Computed values

Within r2SCAN meta-GGA, Ti2TaPt5 [Ibam] is found to have an unscreened free-electron (Drude) plasma energy of 2.43 eV, a smallest principal Drude plasma energy ħω_p of 2.11 eV, a lowest bulk plasmon energy of 12.84 eV, a percentage of solar radiation absorbed by an opaque slab of 45 %, a T_lum (film thickness 10 nm) of 19 % and a spectral width of the hyperbolic regime of 0.00 eV.
ZnIn3 [P4/mmm] was studied in r2SCAN meta-GGA, where its unscreened free-electron (Drude) plasma energy equals 9.83 eV, its smallest principal Drude plasma energy ħω_p equals 9.13 eV, its lowest bulk plasmon energy equals 11.13 eV, its plasmonic figure of merit −ε′/ε″ at 633 nm equals 3.3, its percentage of solar radiation absorbed by an opaque slab equals 8 % and its T_lum (film thickness 10 nm) equals 14 %.
Within r2SCAN meta-GGA, La2Cu3AgSn4 [P-4m2] is found to have an unscreened free-electron (Drude) plasma energy of 4.18 eV, a smallest principal Drude plasma energy ħω_p of 3.73 eV, a lowest bulk plasmon energy of 12.70 eV, a plasmonic figure of merit −ε′/ε″ at 633 nm of 0.05, a percentage of solar radiation absorbed by an opaque slab of 42 % and a T_lum (film thickness 10 nm) of 24 %.
Hf2Sn [Cmmm] was studied in r2SCAN meta-GGA, where its unscreened free-electron (Drude) plasma energy equals 3.37 eV, its smallest principal Drude plasma energy ħω_p equals 3.20 eV, its lowest bulk plasmon energy equals 16.85 eV, its percentage of solar radiation absorbed by an opaque slab equals 43 %, its T_lum (film thickness 10 nm) equals 22 % and its spectral width of the hyperbolic regime equals 0.00 eV.